We ran ωB97M-V//PBE0-D3(BJ) on the gas-phase reaction Si(NMe2)3(NEtMe) → Si(NHMe)(NMe2)3 + C2H4 (remark: not checked against measurements) and found that its reaction enthalpy ΔHr at T = 298 K is 82.4 kJ/mol, its Gibbs free energy change of the reaction at 298 K and 1 bar is 30 kJ/mol, its Gibbs free energy change of the reaction at 500 K and 1 bar is -7 kJ/mol and its Gibbs free energy change of the reaction at 700 K and 1 bar is -44 kJ/mol.

When the Cr interstitial (Cr_i) in Si2ON2 (disilicon dinitride oxide) (Cmc2_1, No. 36) is calculated with r2SCAN with HSE06 band edges (remark: a lower state may be missing; an unsure finite-size correction; such peaks were too low in GaN), the luminescence band maximum for radiative capture of an electron by the defect with charge +2 is 2.99 eV.